When Ag at the Σ5 [001] symmetric tilt grain boundary with (310) boundary plane in fcc Cu (substitutional at Cu site, 4.95 solute atoms/nm²) is calculated with r2SCAN, the min. Ag-Cu interatomic distance, d$_{min}$ is 2.64 angstrom, the Bader partial charge on the Ag solute is -0.03 e and the expansion normal to the boundary relative to the clean boundary is 0.15 angstrom.